First-principles data

Within DFT-r2SCAN, BrC2NSc3Ta (space group P6_3mc) is found to have a mass per unit volume of 6.48 g/cm3, a cohesion energy of 6.45 eV per atom and a DOS at the Fermi level of 0.302 per eV per atom.

Within DFT-r2SCAN, Cs8Zn11GeS16 (space group P1) (no spin) is found to have a mass per unit volume of 4.15 g/cm3 and a cohesion energy of 3.13 eV per atom.

Within DFT-HSE06, CeCu3Gd11O24Sr (space group P1) is found to have a mass per unit volume of 7.57 g/cm3 and an energy relative to the most stable decomposition products of 69 meV atom⁻¹.

Within DFT-r2SCAN, CrGaMn2S4 (space group P2_1/m) is found to have a mass per unit volume of 3.55 g/cm3 and a cohesion energy of 3.95 eV per atom.